DFT results

C54 TiSi2 (Fddd), (100) surface, 3.6 Å film / PET-OMat-S (machine-learned potential) / surface energy σ 1.88 J m-2
Sn3SeTe2(11-20) slab (P-3m1, #164), 4.5 Å thick layer / PET-OMAD-S (machine-learned potential) / surface energy σ 0.25 J m-2
LiFe6Ge4(0001) slab (R-3m, #166), 19.1 Å thick layer / GGA-PBEsol / surface energy σ 1.74 J m-2
HfZrN2(11-20) slab (P-6m2, #187), 9.4 Å thick layer / GGA-PBEsol / surface energy σ 2.83 J m-2
Mn2GaB(010) slab (Pmn21, #31), 6.5 Å thick layer / SevenNet-l3i5 (machine-learned potential) / surface energy σ 1.21 J m-2
ZnSiP2(11-20) slab (P3m1, #156), 7.5 Å thick layer / PBE+D3(BJ) (remark: doubtful: it includes the strain energy of another functional's geometry) / surface energy σ 0.76 J m-2
ZrTiN2 (P4/mmm), (110) surface, 6.7 Å film / GGA-PBE / surface energy σ 1.22 J m-2
InVC2(11-20) slab (R3m, #160), 10.2 Å thick layer / PET-OMat-S (machine-learned potential) / surface energy σ 1.35 J m-2
HfTaC2(110) slab (P4/mmm, #123), 6.8 Å thick layer / PET-OMAD-S (machine-learned potential) / surface energy σ 1.79 J m-2
TiGeO4(010) slab (Cmmm, #65), 12.9 Å thick layer / WC (remark: doubtful: it includes the strain energy of another functional's geometry) / surface energy σ 0.93 J m-2
half-Heusler TiPtGe (F-43m), (110) surface, 12.5 Å film / GGA-PBEsol / surface energy σ 2.16 J m-2
InAlNSb(11-20) slab (P3m1, #156), 7.8 Å thick layer / GGA-PBEsol / surface energy σ 0.21 J m-2